Computed values

According to hybrid DFT (HSE06), Cs2MgI4 (I4/mmm, tetragonal) has a computed electronic band gap of 3.57 eV.

According to DFT (r2SCAN), PtAgCu2 (I4/mmm, tetragonal) has a cell length a of 4.051 angstrom, a lattice parameter c of 6.739 angstrom, a mass per unit volume of 12.92 g cm⁻³, a nearest-neighbor distance averaged over all atoms of 2.635 angstrom and a minimum distance between any two atoms of 2.635 angstrom.

According to DFT (r2SCAN), Bi replacing Ge (next to 5 Ge, 2 Ta and 3 W) in Ta2WGe6 (C222, orthorhombic) (on 1 of 24 sublattice sites) has an average DOS within approximately ±0.4 eV of the Fermi level of 0.325 states/eV per atom.

According to r2SCAN+SOC, C replacing P (site 1 of 5) in InGa7P5As3 (Pm, monoclinic) (on 1 of 10 sublattice sites) (remark: doubtful: it includes the strain energy of another functional's geometry) has an energy of substitution of 3.10 eV.

According to r2SCAN+SOC, Ni4AuIn (F-43m, cubic) (remark: not the ground state; doubtful) has an average DOS within approximately ±0.4 eV of the Fermi level of 0.999 states/eV per atom.

According to hybrid DFT (HSE06), a CaRhAsF(1 0 0) slab (P4/nmm, tetragonal) (10.0 Å thin film) has a computed electronic band gap of 0.00 eV.

According to DFT (r2SCAN), the (100) surface of Mg2Si (P4/nmm) (8.3 Å film) has a γ_surf of 0.77 J/m^2.

According to r2SCAN+D3(BJ), Sc substituting for Al (site 2 of 5) in TiAl3 (I4/mmm) (4.17% Sc) has an average DOS within approximately ±0.4 eV of the Fermi level of 0.434 states/eV per atom.

According to DFT (r2SCAN), In replacing Cu in chalcopyrite CuBSe2 (I-42d, tetragonal) (on 1 of 10 sublattice sites) has a cell length a of 5.401 angstrom, a lattice parameter c of 9.583 angstrom, an average nearest-neighbor distance at the 4-coordinate dopant site of 2.825 angstrom and a change in average atomic volume of 3.399 %.

At the mBEEF level, the (110) surface of Ti2FePt (P4/mmm) (6.0 Å film) shows an average DOS within approximately ±0.2 eV of the Fermi level of 0.757 states/eV per atom.

At the DFT (r2SCAN) level, a Ga2Al3As3Sb2(1 0 0) slab (I-4m2, tetragonal) (6.2 Å thin film) shows a γ_surf of 0.73 J/m^2.

At the HSEsol level, a (110) slab of Hf4C3N (≈11-Å-thick layer, film plane {100} in the underlying cubic frame, outermost C exchanged for O) shows an average DOS within approximately ±0.2 eV of the Fermi level of 0.346 states/eV per atom.

According to DFT (PBEsol), a LaInPo2(1 1 0) slab (Amm2, orthorhombic) (9.7 Å thin film) has an ionization potential of 3.66 eV.

In experiments on ZrGeO4 (I41/a), the bulk modulus is 238 GPa. According to HISS, zirconium orthogermanate (ZrGeO4) (P4/nbm, tetragonal) has a bulk elastic modulus of 259 GPa.

At the DFT (PBEsol) level, Co2Sn3 (P63/mmc) shows a min. optical phonon freq. at Γ (imag. as negative) of 75.00 cm^-1.

According to DFT (r2SCAN), Zn substituting for Al in TaRuCoAl (F-43m) (1 in 8) has an average DOS within approximately ±0.4 eV of the Fermi level of 0.337 states/eV per atom, a degree of spin polarisation around EF of 95.22 %, a total spin magnetic moment of the cell of 7 μ_B and a maximum local spin moment of 1.131 μ_B.

At the DFT (PBEsol) level, a neutral Ta-site vacancy (site 3 of 4) in Zr3Ta4C7 (P1, triclinic) (42 atoms per supercell, pure elements as reference) shows a formation enthalpy of 6.04 eV.

According to HISS, a CoPt2(10-10) slab (P-62m, hexagonal) (6.3 Å thin film) (remark: doubtful) has a vacuum work function of 5.00 eV.

According to hybrid DFT (HSE06), the (010) surface of Li3OsO4 (C2/m) (7.2 Å film) (remark: not the ground state) has a computed electronic band gap of 0.00 eV.

At the DFT (r2SCAN) level, a (100) film of Mg4CuZn (about 13 Å thick) shows a vacuum work function of 3.49 eV.

At the DFT (r2SCAN) level, a neutral Sc-site vacancy in ScSbO4 (I41md, tetragonal) (24 atoms per supercell, pure elements as reference) shows a formation enthalpy of 15.28 eV.

At the DFT (LDA) level, a neutral Ni-on-Al antisite (next to 8 Al and 4 Mo) in Mo2NiAl5 (P4/mmm, tetragonal) (32 atoms per supercell, pure elements as reference) (remark: doubtful: it includes the strain energy of another functional's geometry) shows a formation enthalpy of 1.04 eV.

According to r2SCAN+D3(BJ)+SOC, Zr replacing Ta in tantalum monoarsenide (TaAs) (I41md, tetragonal) (on 1 of 18 sublattice sites) (remark: doubtful) has an energy of substitution of -1.04 eV.

According to DFT (PBEsol), a neutral S-site vacancy in calcium sulphate (CaSO4) (I41/a, tetragonal) (24-atom simulation cell) has a total spin magnetic moment of the cell of 2 μ_B and a maximum local spin moment of 0.389 μ_B.

At the hybrid DFT (HSE06) level, the (110) surface of TiRu2Pt2Al3 (P4mm) (8.7 Å film) shows a computed electronic band gap of 0.00 eV.

According to DFT (PBEsol), Zn replacing Ga in Sc3RuGa2Al3 (P31m, trigonal) (on 1 of 6 sublattice sites) has an average DOS within approximately ±0.4 eV of the Fermi level of 0.614 states/eV per atom.

At the hybrid DFT (HSE06) level, Sb replacing Mg (12-fold site) in magnesium heptaboride (MgB7) (C2/m, monoclinic) (on 1 of 8 sublattice sites) shows a computed occupied-unoccupied gap of 0.000 eV.

At the DFT (PBEsol) level, the (001) surface of Ta2Mo (P4/nmm) (9.8 Å film) shows an average DOS within approximately ±0.2 eV of the Fermi level of 1.120 states/eV per atom.

According to hybrid DFT (HSE06), a neutral Si interstitial in Si5C (P2/m, monoclinic) (24-atom simulation cell) has an average DOS within approximately ±0.4 eV of the Fermi level of 0.043 states/eV per atom.

At the DFT (r2SCAN) level, a neutral interstitial O atom in Pt2Pd9Ag (P4/mmm, tetragonal) (24-atom simulation cell) shows a largest atomic shift in the host crystal of 0.203 angstrom.

At the GAM level, RbNaMg2Bi2 (P4mm) shows a G_VRH of 6.02 GPa, a Hill-averaged Young's modulus of 15.82 GPa, a second-order elastic constant C11 of 38.56 GPa, a second-order elastic constant C12 of 5.70 GPa, a second-order elastic constant C13 of 6.74 GPa and a second-order elastic constant C33 of 18.69 GPa.

At the hybrid DFT (HSE06) level, ordered InCl0.25I0.75 (Cmmm, orthorhombic) shows a cell length a of 9.733 angstrom, a lattice parameter b of 13.80 angstrom and a lattice parameter c of 4.893 angstrom.